Ag₂ZnGeTe₄ (I-4)
functional: PBEsol+U
remark: doubtful: the gap is so narrow that the bands may be crossed or inverted
calculated smallest direct gap: 0.069 eV